Simulation summary

[PBE+D3] GeSSe (space group #156), nanosheet, 2-layer slab: cleavage energy = 0.3 J/m2
[PBE+D3(BJ)] Sb2Se3 (space group Pnma), sheet, 3 layers: cleavage energy = 0.6 J/m2
[PBE+D3(BJ)] Bi2Te2Se (space group #166), nanosheet, 2-layer slab: cleavage energy = 0.4 J/m2
[LDA+U] V2O2ClBr (space group #25), nanosheet, 2-layer slab (remark: doubtful: it includes the strain energy of another functional's geometry): cleavage energy = 0.1 J/m2
[PBE+D3(BJ)] 1T-titanium(IV) selenide, nanosheet, 4-layer slab: cleavage energy = 0.6 J/m2
[r2SCAN+D3(BJ)] Sb4SeTe5 (space group #12), nanosheet, 2-layer slab: cleavage energy = 0.3 J/m2
[PBE+D3(BJ)] SbInSeTe2 (space group R3m), sheet, 1 layer: cleavage energy = 0.4 J/m2
[PET-MAD-S 1.6+D3(BJ) (machine-learned potential)] InTe (indium(II) telluride) (space group #160), nanosheet, 2-layer slab: cleavage energy = 0.3 J/m2